Simulation summary

When a neutral Al-on-Sb antisite defect (site 6 of 7) in rhombohedral Al2Ga5Sb7 (space group R3m) (42 atoms per supercell, pure elements as reference) is calculated with SevenNet-0 (machine-learned potential), the formation energy is 1.0 eV.

When the neutral Al vacancy in trigonal AlGaInAs3 (space group P3m1) (24 atoms per supercell, pure elements as reference) is calculated with WC (remark: doubtful: it includes the strain energy of another functional's geometry), the formation energy is 3.5 eV.

We ran HSE06+D3(BJ) on a neutral S-on-Se antisite defect (site 7 of 7) in trigonal ordered TiSnS0.5Se3.5 (space group P3m1) (36 atoms per supercell, pure elements as reference) (remark: doubtful: it includes the strain energy of another functional's geometry) and found that its formation energy is -0.2 eV.

We ran rMS-RPBEl on the neutral Se vacancy (site 1 of 2) in rhombohedral Pd3Se4 (space group R-3m) (supercell size: 28 atoms, chemical potential limit: Pd-rich) (remark: doubtful: it includes the strain energy of another functional's geometry) and found that its formation energy is 0.8 eV.

When a neutral Sn interstitial in rhombohedral HfSn2SiO6 (space group R3) (40 atoms per supercell, pure elements as reference) is calculated with r2SCAN+rVV10 (remark: doubtful), the formation energy is 2.2 eV.

When a neutral As-on-Zn antisite defect in rhombohedral ZnCaAsH (space group R-3m) (56 atoms per supercell, pure elements as reference) is calculated with PET-OMat-S (machine-learned potential), the formation energy is 2.0 eV.

When a neutral In-on-Ga antisite (site 2 of 3) in InGa5P6 (space group Pmm2) (24-atom cell, from the pure elements) is calculated with SevenNet-0 (machine-learned potential), the formation energy is 0.6 eV.

We ran HSE06 on a neutral P-on-Al antisite defect in orthorhombic AlIn2P3 (space group C2221) (24 atoms per supercell, pure elements as reference) (remark: doubtful: it includes the strain energy of another functional's geometry) and found that its formation energy is 3.7 eV.

When the neutral Ge vacancy (site 1 of 2) in hexagonal ordered Ge0.75Si0.25C (space group P-6m2) (32 atoms per supercell, pure elements as reference) is calculated with r2SCAN+rVV10, the formation energy is 7.1 eV.

When a neutral Cd interstitial in trigonal Cd2OS (space group P3m1) (36 atoms per supercell, pure elements as reference) is calculated with r2SCAN+D4 (remark: doubtful), the formation energy is 1.1 eV.

When a neutral Au vacancy in BaAu2O2 (space group I41/amd) (30-atom cell, from the pure elements) is calculated with LDA (remark: doubtful: it includes the strain energy of another functional's geometry), the formation energy is 1.0 eV.

We ran HSE06 on the neutral Se vacancy (next to 6 Pb) in triclinic Pb5MgS2Se4 (space group P-1) (36 atoms per supercell, pure elements as reference) (remark: doubtful: it includes the strain energy of another functional's geometry) and found that its formation energy is 2.2 eV.

When neutral C in an interstitial position in monoclinic Pt2MgSi2 (space group C2/m) (30 atoms per supercell, pure elements as reference) is calculated with r2SCAN, the formation energy is 2.5 eV.

We ran r2SCAN on a neutral In-on-Nb antisite in NbFe2In (space group Fm-3m) (32-atom cell, from the pure elements) (remark: doubtful: it includes the strain energy of another functional's geometry) and found that its formation energy is 2.2 eV.

We ran PET-OMat-S (machine-learned potential) on a neutral Sc-on-Se antisite (5-fold site) in La3Y3ScSe8 (space group R-3m) (30-atom cell, from the pure elements) and found that its formation energy is 4.2 eV.

When a neutral Ga-on-Cu antisite defect (next to 7 Cu, 4 Ga and 1 Ge) in monoclinic GaCu4Ge (space group C2/m) (24 atoms per supercell, pure elements as reference) is calculated with r2SCAN+D3(BJ)-ATM+SOC (remark: doubtful: it includes the strain energy of another functional's geometry), the formation energy is 0.4 eV.